Computed values

We ran PET-OMat-S+D3(BJ) (machine-learned potential) on Rb4PdPtC4 [C2/m] and found that its shear modulus (Hill average) is 16.23 GPa, its Young's modulus (Hill average) is 42.44 GPa, its highest zone-centre vibration of the computed cell is 1813 cm⁻¹, its energy of mixing from Rb2PdC2 and Rb2PtC2 in the P-3m1 structure is 0.376 meV/atom, its Poisson's ratio (Hill average) is 0.307 and its longitudinal speed of sound in a polycrystal is 3.643 km/s.
We ran r²SCAN+D3(BJ)-ATM on ScInN2 [P3m1] and found that its shear modulus (Hill average) is 49.97 GPa, its Young's modulus (Hill average) is 134.4 GPa, its elastic constant C11 is 234.2 GPa, its elastic constant C12 is 128.9 GPa and its elastic constant C13 is 111.3 GPa.
We ran PET-OMAD-S (machine-learned potential) on ordered AgBr0.5Cl0.5 [P4/mmm] and found that its shear modulus (Hill average) is 8.93 GPa, its Young's modulus (Hill average) is 25.34 GPa, its energy of mixing from AgBr and AgCl in the Fm-3m structure is 5.645 meV/atom, its Poisson's ratio (Hill average) is 0.418, its longitudinal speed of sound in a polycrystal is 3.161 km/s and its transverse speed of sound in a polycrystal is 1.184 km/s.
When CuNiSn8 [C222] is calculated with PET-OMat-S (machine-learned potential), the shear modulus (Hill average) is 17.47 GPa, the Young's modulus (Hill average) is 46.18 GPa, the highest zone-centre vibration of the computed cell is 173.0 cm⁻¹, the energy of mixing from CuSn4 and NiSn4 in the Ccce structure is -1.760 meV/atom, the Poisson's ratio (Hill average) is 0.322 and the longitudinal speed of sound in a polycrystal is 3.005 km/s.